scalar-relativistic Hartree-Fock predicts that a two-atom system of uncharged F and Xe in free space (lowest electronic state found, relative to the separate atoms) (remark: not checked against measurements) has a V(r = 0.5 Å) of 957.3 eV, a V(r = 0.6 Å) of 551.6 eV, a V(r = 0.7 Å) of 340.5 eV, a V(r = 0.8 Å) of 216.3 eV, a V(r = 0.9 Å) of 134.7 eV and a V(r = 1 Å) of 82.52 eV.
r2SCAN meta-GGA gives In2O3:Cl (Ia-3, 4.17% of O sites, [Cl] = 1.9×10²¹ cm⁻³) (periodic array of neutral dopants, at the undoped r2SCAN lattice, no spin-orbit coupling) (remark: not checked against measurements) a doping shift ΔE_v of the lowest-energy component of the split VB edge of -0.101 eV, a spectral weight carried by the lowest component of the split valence band maximum of 17 %, a doping-induced shift of the second-lowest VBM-derived level of -0.043 eV and a spectral weight of the second-lowest VBM-derived level of 75 %.